Computed values

With HISS, we obtain for F occupying the oxygen site in a-InGaZnO₄ cooled from the melt at 3 K/ps (at an O site originally bonded to Ga at 1.88 Å, Zn at 2.02 Å, Zn at 2.10 Å, In at 2.29 Å) (remark: a learned potential made the glass; not checked against measurements; one site in one model; the ion has left its site, so it's more like an interstitial near a neutral vacancy) a (+1/-1) defect level below the bottom of the conduction band of -0.40 eV.